DFT results

DFT (r2SCAN) run on ordered In0.5Al0.5P0.5As0.5 (P3m1, #156) finished: energy of formation = -0.51 eV/atom
DFT-PBEsol run on S5SeZn6 (Pmm2, #25) finished: energy of formation = -0.80 eV/atom
DFT (r2SCAN) run on ordered MgSb1.5As0.5 (C2, #5) finished: energy of formation = -0.29 eV/atom
DFT-PBEsol run on Al3CuNiPt (Amm2, #38) finished: energy of formation = -0.50 eV/atom
hybrid DFT (HSE06) run on MgPbSSe (P4/mmm, #123) finished: energy of formation = -0.85 eV/atom
hybrid DFT (HSE06) run on Cu4Zn2Si2Se5S3 (P1) finished: energy of formation = -0.61 eV/atom
SevenNet-l3i5 (machine-learned potential) run on Zr4Fe4AlGa (C2/m) finished: energy of formation = -0.42 eV/atom
r2SCAN+D3(BJ) run on Al2O8PTa (Cmmm, #65) finished: energy of formation = -2.83 eV/atom
mBEEF run on Lu2Ge2O7 (C2/m) finished: energy of formation = -2.87 eV/atom
DFT-PBEsol run on BiIrTi6 (Pm-3, #200) finished: energy of formation = -0.38 eV/atom
PET-OMat-S (machine-learned potential) run on LuSc4 (I4/mmm, #139) finished: energy of formation = 0.06 eV/atom
r2SCAN+SOC run on Mo3Nb (Fm-3m, #225) finished: energy of formation = -0.09 eV/atom
hybrid DFT (HSE06) run on MgGa2SnAs4 (I-42m) finished: energy of formation = -0.41 eV/atom
PET-OMAD-S (machine-learned potential) run on SnGeSi8C2 (Cm) finished: energy of formation = 0.35 eV/atom
AM05 run on As3BGaIn (Cm, #8) (remark: doubtful: it includes the strain energy of another functional's geometry) finished: energy of formation = -0.04 eV/atom
vdW-DF3-opt1 run on vanadium tetraphosphide (VP4) (C2/m, #12) finished: energy of formation = -0.39 eV/atom
DFT (r2SCAN) run on Cd2Pd (P-3m1, #164) finished: energy of formation = -0.20 eV/atom
r2SCAN+rVV10 run on iron orthotantalate (FeTaO4) (F222, #22) finished: energy of formation = -2.51 eV/atom
DFT-PBEsol run on CHf2N3Zr2 (P4/mmm, #123) finished: energy of formation = -1.70 eV/atom
r2SCAN+rVV10 run on BiCoK3MgO6 (C2, #5) (remark: doubtful: it includes the strain energy of another functional's geometry) finished: energy of formation = -1.69 eV/atom
DFT (r2SCAN) run on AgCu3 (I4/mmm, #139) finished: energy of formation = 0.10 eV/atom
DFT-PBEsol run on CuLaTe (P4/nmm, #129) finished: energy of formation = -0.69 eV/atom
DFT (r2SCAN) run on AgAsCu2Te4 (Pmn21, #31) finished: energy of formation = -0.04 eV/atom
hybrid DFT (HSE06) run on AgCu2Ti (Fm-3m, #225) (remark: doubtful: it includes the strain energy of another functional's geometry) finished: energy of formation = 0.08 eV/atom